Simulation summary

At the DFT-HSE06 level, LaPtTe (space group P6̄m2) shows a calculated bandgap energy of 0.00 eV.